Calculated properties

## the reaction MoHCp(CO)3(g) + 5 NH3(g) → Mo(s) + 5 HCN(g) + 3 CO(g) + 8 H2(g)
ωB97M(2) with measured sublimation enthalpies results
remark: the same calculation in ωB97M-V missed its lab check
enthalpy of reaction at 298 K: 9.79 eV